α-cristobalite SiO2(101) with single silanols (one OH per surface Si) at 4.9 per nm², reaction O-H* + ReF6 → O-ReF5* + HF (first ligand exchange), slab model with a 1.63 nm² lateral cell by transition-state theory on HSE06-D3(BJ)//r2SCAN+rVV10 (remark: r2SCAN+rVV10 missed its lab check on barriers) => log10 r (r in s⁻¹ per free site), from the gas phase at 1 Torr and 100 °C -4.2, log10 r (r in s⁻¹ per free site), from the gas phase at 1 Torr and 200 °C -3.4, log10 r (r in s⁻¹ per free site), from the gas phase at 1 Torr and 300 °C -2.8, log10 r (r in s⁻¹ per free site), from the gas phase at 1 Torr and 400 °C -2.4, log10[k(100 °C)/s⁻¹], starting from the adsorbed state 2.9, log10[k(200 °C)/s⁻¹], starting from the adsorbed state 4.5
H-terminated Ge(111) (one H per surface Ge atom), etch step (*Ge)SiF3 + H2O(g) → *GeH + SiF3(OH)(g) (H2O breaking the last Si-Ge back bond), simulation box with 1.25 nm² in-plane area by transition-state theory on HSE06-D3(BJ)//r2SCAN+rVV10 (remark: r2SCAN+rVV10 missed its lab check on barriers) => log₁₀ of the barrier-crossing rate (s⁻¹ per free site) from the gas phase at 25 °C and 1 Torr -18.5, log₁₀ of the barrier-crossing rate (s⁻¹ per free site) from the gas phase at 250 °C and 1 Torr -9.6, log₁₀ of the barrier-crossing rate (s⁻¹ per free site) from the gas phase at 600 °C and 1 Torr -4.7, log base 10 of the per-second reaction rate constant of the adsorbed species at 25 °C -11.1
hydrogen-terminated 4H-SiC(0001) with one Si-H bond per top-layer Si atom, etch step (*C)3Si• + SF4(g) → (*C)3SiF + SF3(g) (the dangling bond taking F from SF4), simulation box with 0.98 nm² in-plane area by transition-state theory on r2SCAN+rVV10 (remark: this method missed its lab check on barriers; on the hexagonally stacked one of this polytype's two terraces; semilocal DFT tends to lower or remove radicals' barriers) => log₁₀ of the barrier-crossing rate (s⁻¹ per free site) from the gas phase at 25 °C and 1 Torr -0.8, log₁₀ of the barrier-crossing rate (s⁻¹ per free site) from the gas phase at 250 °C and 1 Torr 0.7, log₁₀ of the barrier-crossing rate (s⁻¹ per free site) from the gas phase at 600 °C and 1 Torr 1.6, log base 10 of the per-second reaction rate constant of the adsorbed species at 25 °C 4.8, log base 10 of the per-second reaction rate constant of the adsorbed species at 250 °C 8.4, log base 10 of the per-second reaction rate constant of the adsorbed species at 600 °C 10.3
clean GaN(0001)-2×2 with Ga adatoms, reaction AsH3(g) → AsH2* + H* (dissociative adsorption; AsH2 goes to the Ga rest atom and H to the Ga adatom) at an adatom and the nearest rest atom (bare Ga and bare Ga), 1.05 nm² cell by transition-state theory on RPBE//r2SCAN+rVV10 (remark: r2SCAN+rVV10 missed its lab check on barriers) => log10 r (r in s⁻¹ per free site), from the gas phase at 1 Torr and 700 °C 0.5, log10 r (r in s⁻¹ per free site), from the gas phase at 1 Torr and 900 °C 0.9, log10 r (r in s⁻¹ per free site), from the gas phase at 1 Torr and 1100 °C 1.2
Si0.5Ge0.5(100)-(2×1), with one H on each dimer atom, etch step (*Ge)(*Si)(*SiH)GeH + HF(g) → (*Ge)(*SiH)GeHF + *SiH (HF breaking the Ge-Si back bond), at the Ge that starts bonded to H at 1.54, Si at 2.40, Si at 2.46 and Ge at 2.44 Å, whose 2.40 Å bond breaks, 1.22 nm² cell by transition-state theory on r2SCAN+rVV10 (remark: this method missed its lab check on barriers; one random arrangement of the alloy) => log₁₀ of the barrier-crossing rate (s⁻¹ per free site) from the gas phase at 25 °C and 1 Torr -22.8, log₁₀ of the barrier-crossing rate (s⁻¹ per free site) from the gas phase at 250 °C and 1 Torr -11.6, log₁₀ of the barrier-crossing rate (s⁻¹ per free site) from the gas phase at 600 °C and 1 Torr -5.6, log base 10 of the per-second reaction rate constant of the adsorbed species at 25 °C -17.5, log base 10 of the per-second reaction rate constant of the adsorbed species at 250 °C -4.9
OH/NH-terminated β-Si3N4(0001) (6.0 OH/nm², 6.0 NH/nm²), etch step (*N)2(*NH)Si(OH) + H2O(g) → (*N)(*NH)Si(OH)2 + *NH (H2O breaking the Si-N back bond (to *N), with a neighbouring group of the surface as the proton's relay), simulation box with 1.50 nm² in-plane area by transition-state theory on r2SCAN+rVV10 (remark: this method missed its lab check on barriers; the saddle may be that of another motion; the surface is metastable, as it has a lower form) => log₁₀ of the barrier-crossing rate (s⁻¹ per free site) from the gas phase at 25 °C and 1 Torr -22.5, log₁₀ of the barrier-crossing rate (s⁻¹ per free site) from the gas phase at 250 °C and 1 Torr -12.2, log₁₀ of the barrier-crossing rate (s⁻¹ per free site) from the gas phase at 600 °C and 1 Torr -6.6, log base 10 of the per-second reaction rate constant of the adsorbed species at 25 °C -21.5, log base 10 of the per-second reaction rate constant of the adsorbed species at 250 °C -7.1, log base 10 of the per-second reaction rate constant of the adsorbed species at 600 °C 0.5
H/Si(100)-(2×1) with H-Si-Si-H dimers, etch step (*Si)2SiI2 + HI(g) → (*Si)SiI3 + *SiH (HI breaking the Si-Si back bond; once the site has reacted with 1 HI), simulation box with 1.18 nm² in-plane area by transition-state theory on HSE06-D3(BJ)//r2SCAN+rVV10 (remark: r2SCAN+rVV10 missed its lab check on barriers) => log₁₀ of the barrier-crossing rate (s⁻¹ per free site) from the gas phase at 25 °C and 1 Torr -14.7, log₁₀ of the barrier-crossing rate (s⁻¹ per free site) from the gas phase at 250 °C and 1 Torr -7.2, log₁₀ of the barrier-crossing rate (s⁻¹ per free site) from the gas phase at 600 °C and 1 Torr -3.0, log base 10 of the per-second reaction rate constant of the adsorbed species at 25 °C -9.7, log base 10 of the per-second reaction rate constant of the adsorbed species at 250 °C -0.3, log base 10 of the per-second reaction rate constant of the adsorbed species at 600 °C 4.7
diamond(111) with one F on each top C atom, etch step (*C)3CF + HF(g) → (*C)2CF2 + *CH (HF breaking the C-C back bond), simulation box with 0.88 nm² in-plane area by transition-state theory on rev-vdW-DF2//r2SCAN+rVV10 (remark: r2SCAN+rVV10 missed its lab check on barriers) => log₁₀ of the barrier-crossing rate (s⁻¹ per free site) from the gas phase at 25 °C and 1 Torr -162.0, log₁₀ of the barrier-crossing rate (s⁻¹ per free site) from the gas phase at 250 °C and 1 Torr -91.5, log₁₀ of the barrier-crossing rate (s⁻¹ per free site) from the gas phase at 600 °C and 1 Torr -53.9
GaAs(100)-(2×2), ending in As dimers with one H each, etch step *AsH + HI(g) → I (on 2 Ga) + *AsH-H (HI splitting its H-I bond), 1.28 nm² cell by transition-state theory on HSE06-D3(BJ)//r2SCAN+rVV10 (remark: not checked against measurements) => log10 r (r in s⁻¹ per free site) from the gas phase at 1 Torr, 25 °C -0.2, log10 r (r in s⁻¹ per free site) from the gas phase at 1 Torr, 250 °C 1.1, log10 r (r in s⁻¹ per free site) from the gas phase at 1 Torr, 600 °C 1.9, log10 of the kinetic constant in s⁻¹ for the adsorbed molecule passing over the barrier at 25 °C 1.2, log10 of the kinetic constant in s⁻¹ for the adsorbed molecule passing over the barrier at 250 °C 6.2, log10 of the kinetic constant in s⁻¹ for the adsorbed molecule passing over the barrier at 600 °C 8.8
clean InP(001)-2×4 with mixed dimers, reaction As(CH3)3(g) → As(CH3)2* + CH3* (dissociative adsorption; As(CH3)2 goes to the P atom and CH3 to the In atom) at the two atoms of one dimer (bare In and bare P), simulation box cross-sectional area: 2.77 nm2 by transition-state theory on rev-vdW-DF2//r2SCAN+rVV10 (remark: r2SCAN+rVV10 missed its lab check on barriers) => log10 of the barrier-crossing rate in s⁻¹ per vacant site from the gas phase at 400 °C and 1 Torr -6.3, log10 of the barrier-crossing rate in s⁻¹ per vacant site from the gas phase at 550 °C and 1 Torr -4.7, log10 of the barrier-crossing rate in s⁻¹ per vacant site from the gas phase at 700 °C and 1 Torr -3.6, base-10 log of the elementary-step rate constant, in s⁻¹, from the adsorbed initial state at 400 °C -0.5, base-10 log of the elementary-step rate constant, in s⁻¹, from the adsorbed initial state at 550 °C 2.0, base-10 log of the elementary-step rate constant, in s⁻¹, from the adsorbed initial state at 700 °C 3.7
InN(0001):H, reaction Ga(CH3)3(g) + H* → Ga(CH3)2* + CH4(g) (exchange with a surface group; the molecule's C atom bonds to the surface group's H atom, and the rest of the molecule stays on the surface) at a surface In atom, H adatoms at 0.75 per surface atom, 1.30 nm² cell by transition-state theory on r2SCAN+rVV10 (remark: not checked against measurements; the barrier may be largely the molecule's release from another site) => log10 r (r in s⁻¹ per free site), from the gas phase at 1 Torr and 400 °C -2.1, log10 r (r in s⁻¹ per free site), from the gas phase at 1 Torr and 550 °C -1.7, log10 r (r in s⁻¹ per free site), from the gas phase at 1 Torr and 700 °C -1.5, log10[k(400 °C)/s⁻¹], starting from the adsorbed state 2.9, log10[k(550 °C)/s⁻¹], starting from the adsorbed state 4.5, log10[k(700 °C)/s⁻¹], starting from the adsorbed state 5.7
AlN(10-10), with one NH2 on each top Al and one H on each top N, reaction N-AlH2(NEtMe2)* + NH3 → N-AlH(NH2)(NEtMe2)* + H2 (co-reactant's ligand exchange; following N-H* + AlH3(NEtMe2) → N-AlH2(NEtMe2)* + H2; the grafted Al is bonded to one N and two NH2 of the surface), 0.93 nm² cell by transition-state theory on rev-vdW-DF2//r2SCAN+rVV10 (remark: r2SCAN+rVV10 missed its lab check on barriers; a ligand had already left the adsorbed group, unlike in the equation; the reference surface relaxed to a lower form; the starting fragment isn't quite the equation's) => log10 of the barrier-crossing rate in s⁻¹ per vacant site from the gas phase at 100 °C and 1 Torr -2.5, log10 of the barrier-crossing rate in s⁻¹ per vacant site from the gas phase at 200 °C and 1 Torr -1.7, log10 of the barrier-crossing rate in s⁻¹ per vacant site from the gas phase at 300 °C and 1 Torr -1.1, log10 of the barrier-crossing rate in s⁻¹ per vacant site from the gas phase at 400 °C and 1 Torr -0.7, base-10 log of the elementary-step rate constant, in s⁻¹, from the adsorbed initial state at 100 °C 4.7, base-10 log of the elementary-step rate constant, in s⁻¹, from the adsorbed initial state at 200 °C 6.2